Calculated properties

wurtzite AlN, Mg-Ca pair (MgAl–CaAl), q = -1, S = 1/2, approximate Cs symmetry / r²SCAN on HSE06 geometries / total aluminum spin population 0.00 electrons / total calcium spin population 0.05 electrons / total magnesium spin population 0.00 electrons / total nitrogen spin population 0.96 electrons